Calculated properties

When a neutral Sc-site vacancy (VSc) (site 3 of 3) in ordered Sc0.6In0.2Al0.2N (R3m, No. 160) (supercell size: 30 atoms, reference: pure elements) is calculated with r²SCAN (remark: doubtful: it includes the strain energy of another functional's geometry), the energy of formation is 9.8 eV.
We ran GGA-PBE on the (001) facet of gold (Au) (Fm-3m, No. 225) (10.2 Å thick film) (remark: doubtful: it includes the strain energy of another functional's geometry) and found that its surface energy per unit area is 0.9 J/m^2. As measured, Au (fcc, Fm-3m) has a mean surface energy of 1.4 J/m².
When a neutral H interstitial in stishovite (SiO2) (P42/mnm) (24-atom cell) is calculated with r²SCAN, the largest host-atom relaxation distance is 0.174 Å.
When the (001) B31 rhodium germanide surface (13.0 Å thick film) is calculated with rev-vdW-DF2, the average DOS within approximately ±0.2 eV of the Fermi level is 0.480 states/eV per atom.